Calculations on a regular Si-O bond near the interface of amorphous HfO2 on amorphous SiO2 (1.3 Å into the amorphous SiO2 from interface 1, total charge 0, reaction: Si-O + H2O → Si-OH + H-O) with r2SCAN meta-GGA (remark: one path at one site in one model; not checked against measurements) yield an initial-state energy on the reaction path, measured from the bare neutral site and isolated H₂O of -0.34 eV, a transition-state energy relative to the isolated neutral site and gas-phase H₂O of 3.21 eV and an E_FS − E(site⁰) − E(H₂O, gas) of 2.23 eV.